Calculated properties

We ran DFT (r2SCAN) on potassium sodium iridium chloride (K₂NaIrCl₆) (I4/m) and found that its length of lattice vector a is 6.976 Å and its lattice constant c is 10.29 Å.

When RhMn3Te8 (R-3m) is calculated with r²SCAN+rVV10, the length of lattice vector a is 7.679 Å, the lattice constant c is 18.76 Å, the crystal density is 6.700 g/cm3, the mean nearest-neighbour (NN) spacing is 2.672 Å and the mean interlayer d-spacing is 6.253 Å.